We ran HSE06 on hydrogen replacing sulfur in stibnite Sb2S3 (#62) (on the 4c site with 3 Sb neighbours at a mean 2.75 Å) (remark: this method missed its lab check) and found that its highest stable charge is 1 e and its lowest stable charge is -1 e. When argon at an interstitial site in ordered Mg0.25Zn0.75Se (#215) (an ordered alloy) is calculated with r²SCAN with HSE06 band edges (remark: the carriers may be the host's own; a lower state may be missing; the guest may have taken a host atom's site; a further charge may be stable), the highest stable charge is 2 e. When gold replacing aluminum in ordered Ga0.25Al0.75P (#215) (an ordered alloy) is calculated with r²SCAN with HSE06 band edges, the highest stable charge is 1 e and the lowest stable charge is -2 e. When iridium replacing gallium in GaP is calculated with r²SCAN with HSE06 band edges (remark: a charge may not be stable), the highest stable charge is 2 e.